Computed values

Formula  System  Theory  Remark  Al 2p3/2 BE shift from the substrate signal [eV]
bare (0001) surface of α-Al$_2$O$_3$  surface Al atom (bonded to 3 O, and to O of the adsorbate; 0.3 Å above the adsorbate-free surface's top heavy atom) beside intact adsorbed acetic acid, surface coverage 0.73 nm⁻²  PBEsol ΔSCF on r2SCAN+rVV10 geometries  at best metastable, as a reacted form is lower  -0.03
bare RuAl(110)  surface Al atom (bonded to 6 Ru and 4 Al, and to I and Hf of the adsorbate; 0.1 Å below the adsorbate-free surface's top heavy atom; one of 2 alike) beside intact adsorbed HfI4, coverage 1.00 per nm²  RPBE ΔSCF on r2SCAN+rVV10 geometries  its lab check passed, but had no case like this; partly dissociated, with a bond stretched by over 18%  0.41